formula & symmetry & theory & net spin moment [Bohr magnetons per atom] \\
\hline
monoclinic MoNSeO$_7$ & P2$_1$/c, #14 & r2SCAN+rVV10 & 0.00 \\